DFT (r2SCAN) run on Sn7S2SeTe4 (R3m), on the lattice of Ge7S2SeTe4 finished: average nearest-neighbor distance ⟨dNN⟩ = 2.908 Å
DFT (r2SCAN) run on Sc5Sb4Se (I4/m, no. 87), in the Sc5As4Se lattice finished: average nearest-neighbor distance ⟨dNN⟩ = 2.695 Å, average of the 6 shortest interatomic distances from the Sb site = 2.757 Å
DFT (r2SCAN) run on Ba4Cu8SnBiAs6 (I-42m, no. 121), in the Ba4Ag8SnBiAs6 lattice finished: average nearest-neighbor distance ⟨dNN⟩ = 2.856 Å, average Cu-site bond length (first coordination sphere) = 2.738 Å
DFT (r2SCAN) run on V2CrFe (Fm-3m, no. 225), in the V2MoFe lattice (remark: doubtful) finished: average nearest-neighbor distance ⟨dNN⟩ = 2.556 Å, average of the 8 shortest interatomic distances from the Cr site = 2.556 Å
DFT (r2SCAN) run on LaCoSi2 (Cmcm, no. 63), in the LaRhSi2 lattice finished: average nearest-neighbor distance ⟨dNN⟩ = 2.559 Å, average of the 5 shortest interatomic distances from the Co site = 2.403 Å
DFT (r2SCAN) run on CoCu7 (P-6m2, no. 187), in the Cu7Ag lattice finished: average nearest-neighbor distance ⟨dNN⟩ = 2.582 Å, average of the 12 shortest interatomic distances from the Co site = 2.590 Å
hybrid DFT (HSE06) run on 27H-silicon carbide (P3m1, no. 156), under biaxial strain of +1% in the (0001) plane, other dimensions fixed finished: average nearest-neighbor distance ⟨dNN⟩ = 1.892 Å, shortest C–X distance (X in the first shell) = 1.889 Å, d_max from C to its first coordination shell = 1.898 Å
DFT (PBEsol) run on MnCo4Pt (P2/m, no. 10), uniaxial strain ∥ [100]: +4.5%, transverse dimensions constant finished: average nearest-neighbor distance ⟨dNN⟩ = 2.470 Å, shortest Co–X distance (X in the first shell) = 2.417 Å, d_max from Co to its first coordination shell = 2.674 Å
r2SCAN+rVV10 run on ordered Hg0.6Cd0.4S (R3m, no. 160), in the Pb3Cd2S5 lattice finished: average nearest-neighbor distance ⟨dNN⟩ = 2.500 Å, average of the 3 shortest interatomic distances from the Hg site = 2.490 Å
DFT (PBEsol) run on FeCo5Ga4 (P4/mmm, no. 123), under biaxial strain of +1.6% in the (100) plane, other dimensions fixed finished: average nearest-neighbor distance ⟨dNN⟩ = 2.472 Å, shortest Fe–X distance (X in the first shell) = 2.439 Å, d_max from Fe to its first coordination shell = 2.439 Å
hybrid DFT (HSE06) run on FrCrTe2 (R-3m, no. 166), in the FrCrSe2 lattice finished: average nearest-neighbor distance ⟨dNN⟩ = 2.872 Å, average of the 3 shortest interatomic distances from the Te site = 2.664 Å
DFT (r2SCAN) run on LiSc2Ni (P4/mmm, no. 123), in the MgSc2Ni lattice finished: average nearest-neighbor distance ⟨dNN⟩ = 2.834 Å, average of the 12 shortest interatomic distances from the Li site = 3.241 Å
DFT (r2SCAN) run on TiCo2PtSi5 (P3m1, no. 156), in the TiCo2NiSi5 lattice finished: average nearest-neighbor distance ⟨dNN⟩ = 2.268 Å, average of the 8 shortest interatomic distances from the Pt site = 2.441 Å
DFT (PBEsol) run on Mn4GaAlN2 (P-6m2), on the lattice of Ti4GaAlN2 finished: average nearest-neighbor distance ⟨dNN⟩ = 2.225 Å, average of the 3 shortest interatomic distances from the Mn site = 2.015 Å
DFT (r2SCAN) run on Co4CuSe8 (F-43m, no. 216), under biaxial strain of +1% in the (111) plane, other dimensions fixed finished: average nearest-neighbor distance ⟨dNN⟩ = 2.352 Å, shortest Se–X distance (X in the first shell) = 2.349 Å, d_max from Se to its first coordination shell = 2.403 Å
DFT (r2SCAN) run on IrSbTe (Pmn2_1, no. 31), in the IrAsTe lattice finished: average nearest-neighbor distance ⟨dNN⟩ = 2.534 Å, average of the 4 shortest interatomic distances from the Sb site = 2.600 Å
DFT (r2SCAN) run on gamma-Nb4N3 (I4/mmm), +4.5% shear strain between [001] and [100] finished: average nearest-neighbor distance ⟨dNN⟩ = 2.173 Å, shortest Nb–X distance (X in the first shell) = 2.154 Å, d_max from Nb to its first coordination shell = 2.231 Å
DFT (r2SCAN) run on CuTi2Sb3 (P-4m2, no. 115), +5.4% shear deformation between [100] and [001] finished: average nearest-neighbor distance ⟨dNN⟩ = 2.768 Å, shortest Sb–X distance (X in the first shell) = 2.667 Å, d_max from Sb to its first coordination shell = 3.005 Å
DFT (r2SCAN) run on BaPdAuGa (R3m), on the lattice of BaPdCuGa finished: average nearest-neighbor distance ⟨dNN⟩ = 2.782 Å, average of the 6 shortest interatomic distances from the Au site = 2.711 Å
DFT (PBEsol) run on UOsGa5 (P4/mmm, no. 123), under biaxial strain of +3% in the (100) plane, other dimensions fixed finished: average nearest-neighbor distance ⟨dNN⟩ = 2.689 Å, shortest Ga–X distance (X in the first shell) = 2.551 Å, d_max from Ga to its first coordination shell = 3.105 Å
DFT (r2SCAN) run on Au4Cu3In (I4/mmm, no. 139), uniaxial strain ∥ [100]: +2.4%, transverse dimensions constant finished: average nearest-neighbor distance ⟨dNN⟩ = 2.724 Å, shortest In–X distance (X in the first shell) = 2.861 Å, d_max from In to its first coordination shell = 2.971 Å
rev-vdW-DF2 run on V2PSe2 (R-3m, no. 166), in the Ti2PSe2 lattice finished: average nearest-neighbor distance ⟨dNN⟩ = 2.446 Å, average of the 6 shortest interatomic distances from the V site = 2.467 Å
HSE06+D3 run on 3R-MoSe2 (R3m), +2% uniaxial strain along [0001], other dimensions held finished: average nearest-neighbor distance ⟨dNN⟩ = 2.507 Å, shortest Se–X distance (X in the first shell) = 2.507 Å, d_max from Se to its first coordination shell = 2.508 Å
DFT (r2SCAN) run on Au3TeSe3Br (R3m, no. 160), in the Ag3TeSe3Br lattice (remark: doubtful: the cell's symmetry or starting geometry may have kept it from a lower structure) finished: average nearest-neighbor distance ⟨dNN⟩ = 2.628 Å, average of the 4 shortest interatomic distances from the Au site = 2.693 Å
DFT (r2SCAN) run on ordered W0.5Mo0.5Ge0.5Si1.5 (P4mm, no. 99), under biaxial strain of +2.25% in the (001) plane, other dimensions fixed finished: average nearest-neighbor distance ⟨dNN⟩ = 2.591 Å, shortest Ge–X distance (X in the first shell) = 2.612 Å, d_max from Ge to its first coordination shell = 2.741 Å
DFT (r2SCAN) run on CaSnS3 (Cmcm, no. 63), in the SrSnS3 lattice finished: average nearest-neighbor distance ⟨dNN⟩ = 2.643 Å, average of the 8 shortest interatomic distances from the Ca site = 3.046 Å
DFT (r2SCAN) run on IrNi3Ge2Si2 (Pm, no. 6), uniaxial strain ∥ [001]: +2.4%, transverse dimensions constant finished: average nearest-neighbor distance ⟨dNN⟩ = 2.348 Å, shortest Ni–X distance (X in the first shell) = 2.289 Å, d_max from Ni to its first coordination shell = 2.926 Å
r2SCAN+D3(BJ) run on TiPt2Se3Te3 (P3m1, no. 156), in the HfPt2Se3Te3 lattice finished: average nearest-neighbor distance ⟨dNN⟩ = 2.637 Å, average of the 6 shortest interatomic distances from the Ti site = 2.779 Å
DFT (r2SCAN) run on Sr3Ru2O7 (I4/mmm), +5.4% shear strain between [110] and [001] finished: average nearest-neighbor distance ⟨dNN⟩ = 2.116 Å, shortest O–X distance (X in the first shell) = 1.968 Å, d_max from O to its first coordination shell = 1.992 Å
DFT (PBEsol) run on NaSrSbCl6 (P312, no. 149), in the NaCaSbCl6 lattice finished: average nearest-neighbor distance ⟨dNN⟩ = 2.679 Å, average of the 6 shortest interatomic distances from the Sr site = 2.827 Å
rev-vdW-DF2 run on H2FeO2 (C2/m, no. 12), in the H2MnO2 lattice finished: average nearest-neighbor distance ⟨dNN⟩ = 1.212 Å, average of the 6 shortest interatomic distances from the Fe site = 2.156 Å
DFT (PBEsol) run on Fe5Pb (P-3m1), spins ferromagnetic (remark: doubtful) finished: average nearest-neighbor distance ⟨dNN⟩ = 2.412 Å